Computed values

When an O atom (bonded to 2 Ga and 1 Zn; 2.82 Å from the defect) at an O vacancy holding one H (charge +1; as H on metal; the missing O was bonded to 2 In, 1 Ga and 1 Zn; nearest metals Ga at 1.8 Å, Zn at 2.1 Å, In at 2.2 Å, In at 2.5 Å and In at 3.4 Å) in amorphous In-Ga-Zn oxide (In:Ga:Zn = 3:2:1) is calculated with r²SCAN (remark: such values missed their lab check; a learned potential made the glass), the NQCC C_Q for ¹⁷O is 5.97 MHz and the EFG asymmetry parameter η is 0.24.
We ran r²SCAN with semicore states on an O atom (bonded to 2 Ga at 1.77 to 1.78 Å) in a-InGaO (In:Ga = 1:2) (quenched sample no. 6, free of defects) (remark: such values missed their lab check; a learned potential made the glass) and found that its NQCC C_Q for ¹⁷O is -6.67 MHz.
When an O atom (bonded to 4 Zn; 2.81 Å from the defect) at an O vacancy (charge 0; the missing O was bonded to 1 Ga and 3 Zn; nearest metals Zn at 1.5 Å, Zn at 1.6 Å, Zn at 1.6 Å, Ga at 2.6 Å and Zn at 3.2 Å) in a-GaZnO (Ga:Zn = 1:5) is calculated with HSE06 on r²SCAN geometries (remark: such values missed their lab check; a learned potential made the glass), the NQCC C_Q for ¹⁷O is 1.36 MHz.
When an O atom (bonded to 2 In and 1 Ga; 3.87 Å from the defect) at an O vacancy (charge +2; the missing O was bonded to 4 In; nearest metals In at 2.3 Å, In at 2.3 Å, In at 2.5 Å, In at 2.7 Å and Ga at 3.8 Å) in a-InGaO (In:Ga = 2:1) is calculated with HSE06 on r²SCAN geometries (remark: such values missed their lab check; a learned potential made the glass), the NQCC C_Q for ¹⁷O is 5.42 MHz.
We ran LAK on r²SCAN geometries on an O atom (bonded to 1 In and 2 Ga; 3.76 Å from the defect) at interstitial H (charge +1; as a hydroxyl; nearest metals Ga at 2.4 Å, Ga at 2.5 Å, In at 2.5 Å, Ga at 2.7 Å and Ga at 3.3 Å) in a-InGaO (In:Ga = 1:5) (remark: such values missed their lab check; a learned potential made the glass) and found that its NQCC C_Q for ¹⁷O is 5.09 MHz.
When an O atom (bonded to 2 Ga and 1 Zn; 3.20 Å from the defect) at an O vacancy (charge 0; the missing O was bonded to 2 Ga and 1 Zn; nearest metals Ga at 1.5 Å, Ga at 1.7 Å, Zn at 2.5 Å, Ga at 3.5 Å and Ga at 3.8 Å) in a-GaZnO (Ga:Zn = 1:1) is calculated with r²SCAN (remark: such values missed their lab check; a learned potential made the glass), the NQCC C_Q for ¹⁷O is 4.00 MHz and the EFG asymmetry parameter η is 0.89.
When an O atom (bonded to 2 In, 1 Ga and 1 Zn at 2.00 to 2.19 Å) in amorphous In-Ga-Zn oxide (In:Ga:Zn = 1:2:1) (defect-free, quenched sample 8) is calculated with LAK on r²SCAN geometries (remark: such values missed their lab check; a learned potential made the glass), the NQCC C_Q for ¹⁷O is 1.64 MHz.
We ran LAK on r²SCAN geometries on an O atom (bonded to 2 Ga and 1 Zn; 3.45 Å from the defect) at an O vacancy holding one H (charge -1; as H on metal; the missing O was bonded to 3 Ga; nearest metals Ga at 1.6 Å, Ga at 1.7 Å, Ga at 2.2 Å, Ga at 3.2 Å and Ga at 3.3 Å) in amorphous Ga-Zn oxide (Ga:Zn = 5:1) (remark: such values missed their lab check; a learned potential made the glass; metals trap two of the electrons; the sign means little, as η is near 1) and found that its NQCC C_Q for ¹⁷O is -4.39 MHz.
We ran r²SCAN on an O atom (bonded to 3 Ga and 1 Zn; to 2 Ga and 1 Zn without the defect; 3.51 Å from the defect) at an O vacancy (charge +2; the missing O was bonded to 2 Ga and 1 Zn; nearest metals Zn at 2.2 Å, Ga at 2.9 Å, Ga at 3.4 Å, Ga at 3.4 Å and Zn at 3.4 Å) in a-GaZnO (Ga:Zn = 2:1) (remark: such values missed their lab check; a learned potential made the glass; includes a lasting rearrangement of the glass) and found that its NQCC C_Q for ¹⁷O is 2.32 MHz and its EFG asymmetry parameter η is 0.54.
We ran LAK on r²SCAN geometries on an O atom (bonded to 1 In and 2 Ga; 3.42 Å from the defect) at an O vacancy (charge +2; the missing O was bonded to 1 In and 2 Ga; nearest metals In at 2.0 Å, Ga at 2.3 Å, Ga at 2.5 Å, Ga at 3.5 Å and Ga at 3.7 Å) in amorphous In-Ga-Zn oxide (In:Ga:Zn = 2:3:1) (remark: such values missed their lab check; a learned potential made the glass; includes a lasting rearrangement of the glass) and found that its NQCC C_Q for ¹⁷O is 5.53 MHz.
We ran LAK on r²SCAN geometries on an O atom (bonded to 3 Ga; 2.91 Å from the defect) at an O vacancy holding one H (charge -1; as H on metal; the missing O was bonded to 3 Ga; nearest metals Ga at 1.4 Å, Ga at 1.5 Å, Ga at 2.6 Å, Ga at 2.8 Å and Ga at 3.4 Å) in am-Ga2O3 (remark: such values missed their lab check; a learned potential made the glass; the structure isn't a minimum in HSE06; metals trap two of the electrons) and found that its NQCC C_Q for ¹⁷O is 5.41 MHz.
We ran LAK on r²SCAN geometries on an O atom (bonded to 2 In and 2 Zn at 1.97 to 2.23 Å) in a-InZnO (In:Zn = 2:1) (quenched sample no. 7, free of defects) (remark: such values missed their lab check; a learned potential made the glass) and found that its NQCC C_Q for ¹⁷O is 2.37 MHz.
When an O atom (bonded to 1 In and 2 Ga at 1.84 to 2.15 Å) in a-InGaO (In:Ga = 1:1) (quenched sample no. 7, free of defects) is calculated with r²SCAN with semicore states (remark: such values missed their lab check; a learned potential made the glass), the NQCC C_Q for ¹⁷O is 5.25 MHz.
When an O atom (bonded to 3 In and 1 Zn; 3.70 Å from the defect) at interstitial H (charge +1; as a hydroxyl; nearest metals Zn at 2.4 Å, Zn at 2.5 Å, Zn at 2.6 Å, Zn at 2.7 Å and In at 2.7 Å) in a-InZnO (In:Zn = 1:2) is calculated with HSE06 on r²SCAN geometries (remark: such values missed their lab check; a learned potential made the glass), the NQCC C_Q for ¹⁷O is -0.69 MHz.
When an O atom (bonded to 1 In, 1 Ga and 2 Zn at 1.98 to 2.18 Å) in a-InGaZnO (In:Ga:Zn = 2:1:3) (quenched sample no. 6, free of defects) is calculated with r²SCAN with semicore states (remark: such values missed their lab check; a learned potential made the glass), the NQCC C_Q for ¹⁷O is 4.37 MHz.